Simulation summary

Calculations on interstitial O at the (110) twin boundary in NiSi with the MnP structure (most stable interstitial site that displaces no host atom, one solute atom per 0.68 nm²) with r2SCAN meta-GGA (remark: not checked against measurements) yield a segregation energy from its most stable form, which pushes one Ni off its site into an interstice, in bulk NiSi (negative if bound) of -0.68 eV.